gas-phase reaction MgBr2 → MgBr + Br / PBE0-D3(BJ) / initial-state Mg-Br bond length for the ligand that is lost 2.314 Å / total Mayer-Wiberg bond order to the leaving ligand 0.43 / relaxed force constant of the bond that breaks 178 N/m / net charge on the dissociating ligand in the undissociated reactant from Bader analysis -0.83 e / electronic dissociation energy to frozen fragments 405 kJ mol⁻¹
polar orthorhombic (Pca21) HfO2 with Si on 12.5% of the cation sites, with the dopants filling adjacent cation planes in turn, normal to the polar phase's a axis, stress-free, Hf28Si4O64 cell, single domain, axis 1 the long one and 3 along the polarization as counted from fluorite / r2SCAN+rVV10 (remark: not checked against measurements) / piezoelectric charge coefficient (d33) -1.8 pm/V / piezoelectric charge coefficient (d31) -2.5 pm/V / piezoelectric charge coefficient (d32) -1.7 pm/V / piezoelectric charge coefficient (d15) -2.6 pm/V / piezoelectric charge coefficient (d24) 8.4 pm/V / effective thin-film piezoelectric constant d33,f, clamped in plane, along c -3.12 pm/V
wurtzite AlN with Sr on 8.33% of the cation sites and Hf on 8.33% of the cation sites, stress-free, one quasi-random Al40Sr4Hf4N48 cell / r2SCAN+rVV10 (remark: this method missed its lab check) / ε∞ (E ⊥ c) 4.70 / εzz^∞ (z ∥ c) 4.91
stack of α-In2Se3 (fourfold side down), α-In2Se3 (fourfold side down) and α-In2Se3 (fourfold side up) (bottom to top) in AbBcA CaAbC BaCcB stacking, sites lettered from the bottom, anions in capitals / r2SCAN+rVV10 (remark: not checked against measurements; rough, as the gap is nearly or fully closed) / E_VBM − E_vac(top) at 0.30 of the way from Γ to M -5.283 eV / layer-resolved VBM weight (layer 1, numbered bottom to top) 0.00 % / layer-resolved VBM weight (layer 2, numbered bottom to top) 60 % / layer-resolved VBM weight (layer 3, numbered bottom to top) 40 % / conduction band minimum at Γ relative to the top vacuum level -5.222 eV / wavefunction weight on layer 1 from the bottom at the conduction band edge Ec 91 %